First-principles data

[PBEsol ΔSCF on r²SCAN+rVV10 geometries] α-cristobalite SiO2(101) with 4.9 NH2 per nm², O atom (in CHO; bonded to C, and to Si of the surface) of reacted CO (turned into CH2NO (with NH2 from the slab, on Si)), coverage 0.61 per nm² (remark: its lab check passed, but had no case like this; one of several forms of this termination; the surface is metastable, as it has a lower form; other products may be lower): core-level O 1s binding energy (from the vacuum level of the adsorbate-free surface, calibrated to one measured line) = 537.45 eV, core-level O 1s binding-energy shift (relative to the substrate's own line) = 1.10 eV
[r²SCAN ΔSCF on r²SCAN+rVV10 geometries] clean monoclinic ZrO2(-111) surface, surface O atom (bonded to 2 Zr, and to S of the adsorbate; 0.2 Å above the adsorbate-free surface's top heavy atom) beside reacted SOCl2 (split into ClOS (on O and Zr) and Cl (on Zr)), adsorbed at an areal density of 0.75/nm² (remark: its lab check passed, but had no case like this; other products may be lower): core-level O 1s binding energy (from the vacuum level of the adsorbate-free surface, calibrated to one measured line) = 537.76 eV, core-level O 1s binding-energy shift (relative to the substrate's own line) = 2.61 eV, initial-state part of the O 1s shift (relative to the substrate's own line) = 1.91 eV, final-state (screening) part of the O 1s shift (relative to the substrate's own line) = 0.70 eV
[PBEsol ΔSCF on r²SCAN+rVV10 geometries] clean surface of Al2O3 in the amorphous phase, surface O atom (bonded to 2 Al, and to W of the adsorbate; 0.1 Å below the adsorbate-free surface's top heavy atom) beside reacted WF6 (split into F5W (on Al and O) and F (on Al)), adsorbed at an areal density of 0.90/nm² (remark: its lab check passed, but had no case like this; one small patch, and a learned potential made the glass; other products may be lower): core-level O 1s binding energy (from the vacuum level of the adsorbate-free surface, calibrated to one measured line) = 538.00 eV, core-level O 1s binding-energy shift (relative to the substrate's own line) = 1.12 eV
[r²SCAN ΔSCF on r²SCAN+rVV10 geometries] amorphous HfO2 with 6.7 OH groups/nm², surface O atom (bonded to Hf, and to Si of the adsorbate; 0.2 Å above the adsorbate-free surface's top heavy atom) beside reacted SiBr4 (split into Br3Si (on O) and Br (on Hf)), adsorbed at an areal density of 0.84/nm² (remark: its lab check passed, but had no case like this; one small patch, and a learned potential made the glass; other products may be lower): core-level O 1s binding energy (from the vacuum level of the adsorbate-free surface, calibrated to one measured line) = 535.23 eV, core-level O 1s binding-energy shift (relative to the substrate's own line) = 0.88 eV, initial-state part of the O 1s shift (relative to the substrate's own line) = 0.17 eV, final-state (screening) part of the O 1s shift (relative to the substrate's own line) = 0.71 eV
[PBEsol ΔSCF on r²SCAN+rVV10 geometries] amorphous InGaZnO4 with 6.9 OH per nm², surface O atom (bonded to H and In, and to Al of the adsorbate; level with the adsorbate-free surface's top heavy atom) beside the adsorbed product of the step O-H* + O-AlEt2* → (O)2AlEt* + C2H6 (earlier: AlEt3 monomer binds at O-H and loses Et as C2H6), coverage 0.86 per nm² (remark: its lab check passed, but had no case like this; one small patch, and a learned potential made the glass; the surface is metastable, as it has a lower form; the product may have lower forms): core-level O 1s binding energy (from the vacuum level of the adsorbate-free surface, calibrated to one measured line) = 536.71 eV, core-level O 1s binding-energy shift (relative to the substrate's own line) = 2.07 eV
[HSE06 ΔSCF on r²SCAN+rVV10 geometries] amorphous Ta2O5 with 4.7 OH groups/nm², surface O atom (bonded to 2 Ta, and to Ti of the adsorbate; 1.8 Å below the adsorbate-free surface's top heavy atom) beside the adsorbed product of the step O-H* + Ti(OiPr)4 → O-Ti(OiPr)3* + iPrOH, adsorbed at an areal density of 0.79/nm² (remark: its lab check passed, but had no case like this; one small patch, and a learned potential made the glass; the surface is metastable, as it has a lower form; the product may have lower forms): core-level O 1s binding energy (from the vacuum level of the adsorbate-free surface, calibrated to one measured line) = 535.02 eV, core-level O 1s binding-energy shift (relative to the substrate's own line) = -0.30 eV
[PBEsol ΔSCF on r²SCAN+rVV10 geometries] La2O3(0001) (hexagonal phase, clean surface), surface O atom (bonded to 3 La, and to Si of the adsorbate; 0.7 Å above the adsorbate-free surface's top heavy atom; one of 2 alike) beside reacted Si2Cl6 (split into Cl4Si2 (on La and O) and 2 × Cl (on La)), adsorbed at an areal density of 0.83/nm² (remark: its lab check passed, but had no case like this; other products may be lower; a little less sure, as it converged slowly): core-level O 1s binding energy (from the vacuum level of the adsorbate-free surface, calibrated to one measured line) = 535.42 eV
[PBEsol ΔSCF on r²SCAN geometries] HfO2 (monoclinic, (001) orientation) between TiN(111) electrode layers, O atom (bonded to 3 Hf at 2.01 to 2.12 Å; 2.4 Å from the defect's centre; 3.2 Å into the monoclinic HfO2(001) from the electrode's outer plane) at interstitial H (0.9 Å outside the electrode's outer plane) in a stack (remark: atoms' shifts narrowly missed their lab check; one small model of the interface; the oxide's binding energies are probably too high): core-level O 1s binding energy (from the Fermi level, calibrated to one measured line) = 531.37 eV